LDA predicts that a neutral rubidium vacancy (next to 4 As, 2 Cs, 4 Cu and 5 Rb) in monoclinic CsRb3Cu2As2 in Pm (32-atom cell) (remark: doubtful: the moment doesn't fit the electron count, so bands are partly filled on this k-mesh) has a net spin magnetization integrated over the cell of 0.887 μB and a largest single-site spin moment (m_max) of 0.134 μB.
GGA-PBEsol predicts that gallium on the carbon site in eitelite Na2MgC2O6 (1 in 8) has a net spin magnetization integrated over the cell of 1 μB and a largest single-site spin moment (m_max) of 0.123 μB.
r²SCAN gives Sc substituting for Sn in ilmenite CdSnO3 in R-3 (1 in 8) a net spin magnetization integrated over the cell of 1 μB and a largest single-site spin moment (m_max) of 0.118 μB.
GGA-PBEsol predicts that lead on the aluminum site in tetragonal Ag2AlBO4 in I-4 (1 in 4) (remark: doubtful: the moment doesn't fit the electron count, so bands are partly filled on this k-mesh) has a net spin magnetization integrated over the cell of 0.783 μB and a largest single-site spin moment (m_max) of 0.087 μB.
GGA-PBEsol gives bromine on the tellurium site in tetragonal Ga2S2Te in I4_1md (1 in 6) (remark: doubtful) a net spin magnetization integrated over the cell of 0.108 μB and a largest single-site spin moment (m_max) of 0.013 μB.
WC gives Mo substituting for Nb in Ba2LaNbO6 in R-3 (1 in 4) a net spin magnetization integrated over the cell of 1 μB and a largest single-site spin moment (m_max) of 0.642 μB.
r²SCAN predicts that a neutral tungsten-on-manganese antisite in monoclinic Ca2MnWO6 in P2_1/c (40-atom cell) (remark: not the ground state) has a net spin magnetization integrated over the cell of 17 μB and a largest single-site spin moment (m_max) of 4.256 μB.
HSE06 predicts that Fe substituting for Al in CuAl2O4 in I41/amd (1 in 8) has a net spin magnetization integrated over the cell of 5 μB, a largest single-site spin moment (m_max) of 1.033 μB and a density of states N(E) averaged over approximately EF ± 0.4 eV of 0.001 states/eV per atom.
HSE06 gives nickel on the iridium site in rhombohedral LiSr3IrO6 in R-3c (1 in 4) (remark: doubtful) a net spin magnetization integrated over the cell of 2.999 μB and a largest single-site spin moment (m_max) of 1.441 μB.
r²SCAN+D3(BJ)-ATM gives germanium on the antimony site (site 2 of 3) in monoclinic Ga5Al2P4Sb3 in Cm (1 in 9) (remark: doubtful) a net spin magnetization integrated over the cell of 0.471 μB and a largest single-site spin moment (m_max) of 0.045 μB.
r²SCAN+rVV10 gives a neutral Re-on-Se antisite in Re2SeTe3 in P-1 (36-atom cell) a net spin magnetization integrated over the cell of 3 μB and a largest single-site spin moment (m_max) of 2.201 μB.
r²SCAN+rVV10 gives phosphorus on the oxygen site in tetragonal ZrGeO4 in I4_1/amd (1 in 24) a net spin magnetization integrated over the cell of 1 μB and a largest single-site spin moment (m_max) of 0.388 μB.